At the r2SCAN on r2SCAN+rVV10 geometries level, a C atom (bonded to H and 3 F) of intact adsorbed CHF3 on amorphous HfO2 bearing 6.7 OH groups per square nanometer (adsorbed at a surface density of 0.84 × 10¹⁴ per cm²) (remark: one small patch, and a learned potential made the glass) shows a ground-state partial charge on C from Bader analysis of 1.73 e, a final-state partial charge on C from Bader analysis, including the charge of the core hole of 0.88 e and a core-hole-induced increase in the adsorbate's Bader electron count (overestimates CT) of 0.12. At the r2SCAN on r2SCAN+rVV10 geometries level, a C atom (in C6H15O3Si; bonded to 3 H and C; one of 3 alike) of the adsorbed product of the step O-H* + Si(OEt)4 → O-Si(OEt)3* + EtOH on amorphous SiO2 with 4.1 OH per nm² (coverage 0.69 per nm²) (remark: one small patch, and a learned potential made the glass; the surface is metastable, as it has a lower form; the product may have lower forms) shows a ground-state partial charge on C from Bader analysis of 0.05 e, a final-state partial charge on C from Bader analysis, including the charge of the core hole of -1.10 e, a core-hole-induced increase in the adsorbate's Bader electron count (overestimates CT) of 0.04 and a peak-to-peak variation of the initial-state carbon 1s shift among like atoms of 0.33 eV.